U3Cu3Sn4 (I-43d): theory against experiment

Band gap: calculated: r2SCAN 0.00 eV | lab: 0 eV (Y3Au3Sb4 type, a metal, no gap)